First-principles data

| Crystal | Case | Method | Remark | Base-10 logarithm of the zero-point-corrected forward rate in s⁻¹ at 125 °C | Base-10 logarithm of the zero-point-corrected forward rate in s⁻¹ at 400 °C | log10(k_reverse [s⁻¹]) at 125 °C, incl. ZPE | log10(k_reverse [s⁻¹]) at 400 °C, incl. ZPE |
|---|---|---|---|---|---|---|---|
| C DB (C3≡C•, central C on a top-layer Si site) near the SiO2/4H-SiC interface (polar faces, model 4) | 0.9 Å into the 4H-SiC from interface 1, the Si face, (0001), of 4H-SiC against SiO2, total charge 0, reaction: C-Cl + H2O → C-OH + HCl | HSE06 + transition-state theory with a kT/h prefactor | one path at one site in one model; the bonds that change differ from those named; not checked against measurements | -18.7 | -5.5 | -15.8 | -3.9 |